First-principles data

Ru(0001) covered by one pseudomorphic Re monolayer | r2SCAN+rVV10 (remark: the added element's arrangement is assumed) | mean d-band energy of surface-layer Re relative to the Fermi energy: -0.79 eV